compound & system & functional & remark & defect-induced Si 2p BE shift in the initial-state approximation (one atom, 1.3 Å from the defect center) [eV] & defect-induced Si 2p BE shift in the initial-state approximation (one atom, 2.1 Å from the defect center) [eV] & initial-state N 1s core-electron binding energy shift (ΔCEBE) induced by the defect on one atom lying 2.3 Å from its centre, the lower in value of 2 classes at that radius [eV] & defect-induced N 1s BE shift without final-state effects (one atom 2.3 Å from the defect center, higher signed value of the 2 site types there) [eV] & defect-induced N 1s BE shift in the initial-state approximation (one atom, 2.6 Å from the defect center) [eV] & defect-induced N 1s BE shift in the initial-state approximation (one atom, 2.7 Å from the defect center) [eV] \\
\hline
Si3N4 on the polar faces of Al0.25Ga0.75N & N vacancy (charge -1; 4.0 Å into the amorphous Si3N4 from the interface at the N face (000-1) of Al0.25Ga0.75N; nearest its centre are Si at 1.3 Å, Si at 2.1 Å and N at 2.3 Å) in a stack & PBEsol on HSE06 geometries & atoms' shifts narrowly missed their lab check; one small model of the interface; a bond of the stack has broken & -0.06 & -0.50 & -0.40 & -0.20 & -0.29 & -0.27 \\